Calculated properties

Sc5Mg2Hf2Ga4B16 in R-3m; r²SCAN; ρ 5.48 g/cm^3; DOS at the Fermi level 0.26 per eV per atom